Simulation summary

Calculations on Cu2ZnTiS2Se2 (Fmm2) with HSE06 yield a calculated minimum vertical band gap of 1.619 eV.
Calculations on ordered In0.75Ga0.25Se0.75S0.25 (R3m) (shear strain of +3% between the [1-100] and [0001] directions) with PBE0 yield a calculated minimum vertical band gap of 1.871 eV.